Relaxed structures from a DFT study of interstitial Li at the As core of the 90° Shockley partial in BAs (F-43m)

They can include metastable forms and reference structures, such as a clean host or a free molecule. Learned potentials proposed many of the starting structures, and made any amorphous part.

The defect in the dipole's cell (As288B288Li), relaxed in r2SCAN:
577
Lattice="16.5858 -16.6472 0.0114 18.557 16.6472 -0.0169 0 0 13.5337" pbc="T T T"
As 17.336 -14.204 0.029
B 19.247 -13.496 0.027
As 13.295 -11.432 0.019
As 19.153 -11.425 0.018
B 15.246 -10.732 0.021
B 21.069 -10.708 0.012
As 9.279 -8.683 0.016
As 15.205 -8.651 0.015
As 21.033 -8.657 0.009
B 17.161 -7.963 0.014
As 17.176 -5.887 0.013
As 22.965 -5.94 0.001
B 24.902 -5.312 0.017
B 7.258 -5.171 0.01
B 13.261 -5.175 0.009
B 19.136 -5.201 0.01
As 24.921 -3.292 0.017
As 30.629 -3.197 0.015
As 7.192 -3.078 0.004
As 13.339 -3.086 0.01
As 19.214 -3.127 0.011
B 26.834 -2.623 0.036
B 3.219 -2.429 0.027
B 15.351 -2.414 0.011
B 21.177 -2.444 0.003
As 32.339 -0.369 0.01
As 15.566 -0.337 0.024
B 30.388 0.285 0.033
B 1.001 0.356 0.04
B 17.547 0.352 0.007
As 17.786 2.426 0.01
As 30.049 2.411 0.004
As 6.494 2.489 0.008
As 12.064 2.555 0.023
B 25.786 3.005 0
B 19.774 3.119 0.007
B 31.983 3.141 0.016
B 13.999 3.181 0.009
As 25.836 5.126 -0.001
As 14.076 5.233 0.006
As 19.885 5.195 0.007
B 27.835 5.837 0.002
B 16.018 5.908 0.005
B 21.868 5.876 0.008
As 16.051 7.97 0.005
As 21.904 7.962 0.006
B 12.189 8.648 0.006
B 17.993 8.664 0.003
B 23.874 8.653 0.008
As 12.176 10.691 0.016
As 17.975 10.737 0.003
As 23.86 10.751 0.004
B 14.098 11.394 -0.001
B 19.915 11.434 0.003
As 19.84 13.511 0.006
B 15.938 14.187 0.003
As 2.997 -0.337 0.069
B 6.746 0.394 0.08
B 11.603 0.571 0.297
Li 28.186 0.951 0.515
B 9.95 0.566 0.994
As 9.327 2.542 1.528
As 10.303 -3.006 1.591
B 7.365 5.968 1.643
As 14.427 -14.213 1.724
B 16.349 -13.497 1.72
As 16.242 -11.424 1.712
As 22.041 -11.396 1.694
B 12.262 -10.782 1.711
B 18.177 -10.729 1.709
As 12.237 -8.67 1.701
As 18.136 -8.657 1.705
As 23.931 -8.649 1.677
B 8.289 -7.967 1.708
B 14.212 -7.967 1.708
B 20.076 -7.963 1.701
B 25.876 -8.003 1.694
As 25.872 -5.977 1.699
As 14.227 -5.873 1.708
As 20.087 -5.899 1.701
As 8.29 -5.84 1.697
B 27.793 -5.28 1.723
B 16.208 -5.193 1.707
B 22.034 -5.224 1.694
B 10.279 -5.126 1.651
As 22.095 -3.156 1.696
As 27.786 -3.235 1.738
As 4.246 -3.102 1.72
As 16.288 -3.112 1.711
B 24.043 -2.506 1.698
B 29.697 -2.534 1.716
B 6.203 -2.365 1.731
B 12.384 -2.353 1.684
B 18.273 -2.426 1.705
As 24.152 -0.409 1.684
As 18.451 -0.349 1.708
B 20.432 0.342 1.692
B 33.253 0.347 1.703
B 14.689 0.366 1.728
As 14.896 2.444 1.703
As 20.723 2.411 1.699
As 3.645 2.455 1.712
B 28.9 2.991 1.712
B 16.857 3.129 1.703
B 22.761 3.079 1.697
B 5.523 3.195 1.69
B 11.179 3.307 1.684
As 28.83 5.119 1.697
As 16.962 5.202 1.698
As 22.849 5.167 1.699
As 11.204 5.312 1.691
B 24.853 5.827 1.708
B 13.141 5.941 1.694
B 18.924 5.894 1.698
As 13.157 7.98 1.697
As 18.964 7.971 1.696
As 24.875 7.951 1.699
B 15.089 8.664 1.695
B 20.923 8.664 1.696
As 15.07 10.72 1.695
As 20.91 10.748 1.696
B 16.994 11.425 1.694
B 22.865 11.456 1.696
As 16.921 13.495 1.693
B 18.836 14.202 1.695
As 18.632 16.295 1.702
As 29.477 -0.506 1.754
As 12.726 -0.281 1.769
B 26.162 0.255 1.795
B 3.972 0.376 1.773
As 26.665 2.326 1.758
As 6.037 -0.266 1.869
As 9.846 -0.236 3.028
B 9.404 -2.299 3.292
B 8.353 3.278 3.25
As 8.331 5.301 3.314
As 17.342 -14.201 3.413
B 19.251 -13.489 3.412
As 13.292 -11.443 3.402
As 19.155 -11.422 3.401
B 15.243 -10.737 3.401
B 21.075 -10.718 3.393
As 9.278 -8.685 3.398
As 15.205 -8.656 3.398
As 21.038 -8.661 3.39
B 11.249 -7.955 3.388
B 17.161 -7.966 3.396
B 22.969 -7.978 3.375
As 17.178 -5.889 3.396
As 22.97 -5.938 3.383
As 11.255 -5.835 3.37
B 24.912 -5.311 3.382
B 13.249 -5.16 3.4
B 19.137 -5.202 3.393
B 7.309 -5.112 3.398
As 24.926 -3.289 3.383
As 30.646 -3.202 3.403
As 13.306 -3.062 3.409
As 19.215 -3.129 3.393
As 7.299 -2.974 3.394
B 3.203 -2.432 3.404
B 15.333 -2.406 3.408
B 21.176 -2.446 3.389
As 21.329 -0.37 3.383
As 32.365 -0.366 3.403
As 2.98 -0.339 3.42
As 15.541 -0.331 3.447
B 23.28 0.294 3.373
B 30.41 0.302 3.371
B 1.008 0.358 3.402
B 11.787 0.397 3.444
B 17.541 0.354 3.42
As 17.788 2.428 3.397
As 23.693 2.355 3.417
As 30.007 2.369 3.388
As 12.026 2.484 3.372
As 6.471 2.557 3.397
B 13.974 3.145 3.391
B 19.778 3.12 3.392
B 31.948 3.128 3.387
As 25.838 5.123 3.425
As 14.063 5.213 3.386
As 19.888 5.199 3.389
B 27.839 5.834 3.396
B 16.011 5.895 3.388
B 21.874 5.882 3.388
B 10.253 5.971 3.375
As 10.252 7.996 3.383
As 16.046 7.961 3.385
As 21.912 7.974 3.387
B 12.193 8.653 3.388
B 17.989 8.658 3.387
B 23.889 8.672 3.387
As 12.183 10.692 3.394
As 17.973 10.731 3.386
As 23.887 10.785 3.384
B 14.106 11.392 3.394
B 19.911 11.43 3.387
As 19.833 13.506 3.386
B 15.951 14.189 3.388
B 26.828 -2.589 3.458
B 25.793 2.999 3.483
As 26.571 -0.586 3.683
B 6.926 0.562 3.695
B 8.57 0.556 4.403
As 24.26 -0.553 4.933
As 9.191 2.523 4.928
As 10.291 -3.005 5.042
B 7.373 5.958 5.03
As 14.414 -14.217 5.103
B 16.341 -13.501 5.104
As 16.239 -11.427 5.096
As 22.04 -11.386 5.093
B 12.285 -10.748 5.09
B 18.175 -10.731 5.093
As 12.252 -8.653 5.081
As 18.135 -8.659 5.089
As 23.937 -8.648 5.063
B 8.288 -7.969 5.09
B 14.22 -7.958 5.087
B 20.075 -7.968 5.083
B 25.874 -7.981 5.082
As 14.236 -5.87 5.085
As 20.086 -5.906 5.083
As 25.873 -5.949 5.086
As 8.29 -5.846 5.086
B 27.811 -5.297 5.101
B 16.215 -5.192 5.087
B 22.03 -5.235 5.075
B 10.273 -5.126 5.067
As 27.803 -3.265 5.118
As 22.086 -3.183 5.076
As 4.226 -3.12 5.089
As 16.3 -3.114 5.089
B 24.028 -2.565 5.065
B 29.674 -2.501 5.081
B 6.162 -2.369 5.085
B 18.286 -2.424 5.087
B 12.335 -2.347 5.122
As 29.539 -0.402 5.055
As 18.482 -0.349 5.098
B 20.458 0.346 5.083
B 33.288 0.349 5.086
B 3.852 0.373 5.128
As 26.997 2.337 5.138
As 14.881 2.444 5.093
As 20.721 2.418 5.087
As 3.642 2.463 5.094
B 16.853 3.125 5.087
B 22.74 3.097 5.087
B 28.968 3.083 5.089
B 5.527 3.216 5.093
B 11.129 3.179 5.059
As 11.176 5.239 5.061
As 16.96 5.201 5.082
As 22.843 5.181 5.083
As 28.884 5.17 5.081
B 13.12 5.906 5.075
B 18.924 5.891 5.081
B 24.842 5.857 5.093
As 13.146 7.958 5.076
As 18.963 7.967 5.079
As 24.87 7.964 5.082
B 15.086 8.643 5.077
B 20.922 8.658 5.08
As 15.074 10.698 5.075
As 20.906 10.741 5.077
B 16.997 11.419 5.078
B 22.858 11.444 5.076
As 16.931 13.491 5.077
B 18.847 14.202 5.082
As 18.669 16.298 5.091
As 5.803 -0.285 5.176
As 12.493 -0.257 5.244
B 27.569 0.296 5.227
B 14.57 0.373 5.15
As 8.676 -0.266 6.407
B 9.138 -2.329 6.667
As 21.425 -0.374 6.736
B 23.466 0.302 6.707
B 30.425 0.298 6.743
As 23.748 2.369 6.744
B 8.349 3.258 6.661
As 8.323 5.286 6.716
B 10.25 5.95 6.749
As 17.34 -14.202 6.799
B 19.251 -13.492 6.796
As 13.29 -11.441 6.786
As 19.157 -11.419 6.786
B 15.242 -10.735 6.788
B 21.074 -10.7 6.779
As 9.282 -8.68 6.782
As 15.204 -8.652 6.782
As 21.042 -8.645 6.776
B 11.255 -7.963 6.769
B 17.162 -7.963 6.781
B 22.979 -7.959 6.758
As 11.27 -5.854 6.752
As 17.179 -5.885 6.78
As 22.988 -5.91 6.767
B 24.934 -5.255 6.779
B 7.258 -5.17 6.777
B 13.261 -5.174 6.776
B 19.142 -5.199 6.776
As 24.968 -3.204 6.785
As 30.647 -3.218 6.76
As 7.192 -3.077 6.772
As 13.34 -3.086 6.778
As 19.225 -3.124 6.778
B 26.914 -2.583 6.831
B 3.221 -2.428 6.797
B 15.352 -2.413 6.779
B 21.197 -2.445 6.768
As 32.374 -0.372 6.766
As 3.006 -0.336 6.845
As 15.57 -0.337 6.794
B 1.016 0.357 6.82
B 6.746 0.394 6.848
B 17.556 0.353 6.78
As 17.789 2.427 6.779
As 30.005 2.371 6.785
As 6.494 2.489 6.776
As 12.063 2.555 6.79
B 25.826 3.015 6.777
B 19.778 3.119 6.778
B 31.946 3.128 6.782
B 13.997 3.182 6.775
As 25.848 5.132 6.769
As 14.075 5.233 6.772
As 19.886 5.195 6.775
B 27.841 5.844 6.767
B 16.018 5.908 6.773
B 21.87 5.876 6.776
As 10.251 7.982 6.755
As 16.051 7.969 6.772
As 21.904 7.963 6.774
B 12.193 8.639 6.769
B 17.993 8.663 6.771
B 23.874 8.655 6.775
As 12.184 10.676 6.776
As 17.977 10.735 6.771
As 23.859 10.752 6.77
B 14.106 11.379 6.759
B 19.916 11.434 6.772
As 19.842 13.51 6.776
B 15.949 14.182 6.764
As 27.223 -0.583 7.068
B 11.602 0.571 7.064
B 9.95 0.566 7.76
As 29.482 -0.552 8.333
As 9.326 2.542 8.294
As 23.932 -8.645 8.444
B 10.28 -5.124 8.417
As 10.304 -3.005 8.358
B 7.365 5.97 8.41
As 14.415 -14.214 8.484
B 16.342 -13.499 8.486
As 16.24 -11.426 8.478
As 22.043 -11.394 8.461
B 12.258 -10.781 8.474
B 18.176 -10.728 8.476
As 12.237 -8.669 8.467
As 18.138 -8.655 8.471
B 8.29 -7.964 8.474
B 14.211 -7.967 8.474
B 20.08 -7.958 8.468
B 25.874 -7.999 8.458
As 25.872 -5.969 8.465
As 14.229 -5.872 8.474
As 20.096 -5.893 8.467
As 8.291 -5.838 8.464
B 27.808 -5.328 8.492
B 16.211 -5.192 8.473
B 22.045 -5.212 8.461
As 27.808 -3.308 8.52
As 4.247 -3.103 8.489
As 16.294 -3.11 8.477
As 22.116 -3.144 8.464
B 29.704 -2.578 8.458
B 24.07 -2.484 8.474
B 6.203 -2.365 8.499
B 12.384 -2.352 8.451
B 18.284 -2.424 8.47
As 18.485 -0.35 8.468
As 24.245 -0.4 8.453
As 12.726 -0.28 8.535
B 20.494 0.34 8.451
B 33.242 0.346 8.469
B 3.976 0.377 8.545
B 14.688 0.368 8.494
As 26.742 2.317 8.506
As 14.896 2.445 8.469
As 20.743 2.411 8.461
As 3.647 2.456 8.48
B 28.875 2.981 8.466
B 16.857 3.13 8.469
B 22.781 3.072 8.462
B 5.524 3.197 8.458
B 11.178 3.307 8.45
As 28.831 5.119 8.459
As 16.962 5.203 8.465
As 22.857 5.165 8.463
As 11.203 5.311 8.457
B 24.858 5.835 8.472
B 13.141 5.938 8.461
B 18.924 5.894 8.465
As 13.158 7.975 8.464
As 18.964 7.971 8.464
As 24.877 7.955 8.464
B 15.089 8.662 8.463
B 20.923 8.664 8.464
As 15.07 10.718 8.464
As 20.91 10.748 8.465
B 16.994 11.422 8.462
B 22.865 11.456 8.464
As 16.919 13.491 8.461
B 18.833 14.201 8.465
As 18.627 16.294 8.476
As 6.039 -0.266 8.639
B 26.221 0.288 8.584
As 9.846 -0.235 9.795
B 8.353 3.277 10.017
B 22.969 -7.976 10.142
As 11.256 -5.833 10.136
B 9.404 -2.299 10.059
As 32.285 -0.378 10.13
B 30.252 0.303 10.123
As 29.972 2.378 10.143
As 12.026 2.485 10.139
B 31.931 3.118 10.149
As 8.331 5.3 10.08
B 10.252 5.969 10.14
As 10.25 7.993 10.148
As 17.339 -14.202 10.177
B 19.249 -13.49 10.177
As 13.284 -11.448 10.165
As 19.154 -11.422 10.167
B 15.238 -10.741 10.167
B 21.074 -10.718 10.159
As 9.279 -8.681 10.163
As 15.203 -8.658 10.164
As 21.038 -8.66 10.157
B 11.249 -7.953 10.153
B 17.161 -7.967 10.162
As 17.179 -5.889 10.161
As 22.972 -5.934 10.151
B 24.912 -5.302 10.152
B 13.25 -5.159 10.166
B 19.14 -5.199 10.158
B 7.309 -5.112 10.166
As 24.937 -3.275 10.16
As 30.632 -3.199 10.179
As 13.307 -3.062 10.174
As 19.224 -3.126 10.158
As 7.299 -2.974 10.162
B 26.852 -2.6 10.203
B 3.201 -2.433 10.173
B 15.336 -2.406 10.172
B 21.189 -2.442 10.156
As 21.378 -0.367 10.161
As 2.977 -0.34 10.19
As 15.547 -0.331 10.206
B 23.354 0.294 10.161
B 1 0.357 10.171
B 11.787 0.397 10.21
B 17.552 0.354 10.176
As 17.791 2.428 10.159
As 23.716 2.358 10.183
As 6.472 2.557 10.164
B 25.805 3.014 10.206
B 13.973 3.146 10.158
B 19.782 3.117 10.152
As 25.841 5.13 10.184
As 14.062 5.213 10.154
As 19.89 5.197 10.153
B 27.838 5.841 10.156
B 16.01 5.896 10.156
B 21.876 5.88 10.152
As 16.045 7.962 10.155
As 21.913 7.972 10.152
B 12.194 8.639 10.158
B 17.988 8.659 10.155
B 23.889 8.673 10.153
As 12.184 10.671 10.17
As 17.97 10.732 10.155
As 23.887 10.784 10.151
B 14.098 11.39 10.161
B 19.909 11.429 10.154
As 19.829 13.505 10.154
B 15.936 14.184 10.152
As 26.597 -0.587 10.367
B 6.928 0.562 10.462
B 8.571 0.557 11.17
As 9.192 2.524 11.695
As 12.252 -8.653 11.847
As 23.933 -8.653 11.829
B 20.072 -7.97 11.849
B 25.871 -7.99 11.846
As 20.082 -5.908 11.85
B 22.025 -5.238 11.845
B 10.273 -5.127 11.834
As 22.081 -3.182 11.848
As 10.291 -3.005 11.808
B 18.285 -2.424 11.85
As 24.251 -0.549 11.834
B 20.449 0.346 11.841
B 33.223 0.344 11.84
As 20.717 2.417 11.847
B 16.854 3.124 11.85
B 22.734 3.097 11.846
B 28.959 3.094 11.85
B 11.129 3.179 11.826
As 11.176 5.239 11.828
As 16.961 5.2 11.848
As 22.841 5.18 11.848
As 28.877 5.178 11.845
B 13.12 5.906 11.845
B 18.925 5.889 11.846
B 7.371 5.955 11.796
As 13.145 7.957 11.849
As 18.963 7.967 11.845
As 24.87 7.964 11.848
B 15.082 8.648 11.846
B 20.922 8.657 11.845
As 15.068 10.706 11.848
As 20.906 10.74 11.844
B 16.99 11.423 11.845
B 22.858 11.443 11.843
As 16.919 13.497 11.847
B 18.838 14.202 11.846
As 18.634 16.294 11.842
As 14.407 -14.218 11.858
B 16.337 -13.505 11.866
As 16.235 -11.43 11.861
As 22.038 -11.389 11.859
B 12.283 -10.749 11.856
B 18.172 -10.734 11.859
As 18.132 -8.661 11.855
B 8.287 -7.97 11.856
B 14.22 -7.958 11.854
As 25.864 -5.962 11.853
As 14.235 -5.871 11.851
As 8.29 -5.846 11.853
B 27.801 -5.305 11.867
B 16.215 -5.192 11.852
As 27.781 -3.276 11.883
As 4.226 -3.121 11.855
As 16.3 -3.114 11.853
B 24.023 -2.574 11.852
B 29.647 -2.505 11.866
B 6.162 -2.369 11.851
B 12.335 -2.347 11.888
As 29.461 -0.419 11.864
As 5.803 -0.286 11.942
As 18.478 -0.348 11.855
B 27.506 0.284 11.927
B 3.852 0.372 11.893
B 14.571 0.373 11.912
As 26.977 2.348 11.875
As 14.881 2.443 11.858
As 3.641 2.461 11.859
B 5.526 3.214 11.859
B 24.84 5.857 11.855
As 12.494 -0.257 12.009
As 8.677 -0.266 13.174
B 9.138 -2.329 13.433
B 8.349 3.258 13.428
B 11.253 -7.966 13.536
B 22.965 -7.979 13.525
As 11.269 -5.856 13.519
As 26.499 -0.635 13.475
As 21.352 -0.367 13.525
B 23.329 0.294 13.494
As 23.699 2.356 13.514
As 8.322 5.286 13.483
B 10.25 5.95 13.517
As 10.25 7.982 13.522
